Within r2SCAN+U, Zn2NiSeO6 (C2/c) is found to have a heat of formation of -1.24 eV per atom.